Computed values

optB88-vdW//rev-vdW-DF2 predicts that the decomposition step of surface-bound cyclic C(CH₃)CH₂CH₂CH₂CH₂CH to cyclic C(CH₃)CH₂CH₂CH₂CHCH plus adsorbed H on Mo(110) (remark: the same calculation in rev-vdW-DF2 missed its lab check) has an activation energy (Ea) relative to the adsorbed reactant state of 0.18 eV and a transition-state energy relative to the gas-phase reactant of -1.25 eV.

HISS predicts that the point defect K_Ga in gallium mononitride (GaN) (N↑ − N↓ equivalent to 2 μB at q = 0 and 1 μB at q = -1) (remark: the spin is unsure; such barriers missed their lab check, and real ones can be far lower) has a Marcus barrier height for electron trapping at the defect with charge 0 of 0.97 eV and a Marcus hole-capture barrier, q = -1 of 0.23 eV.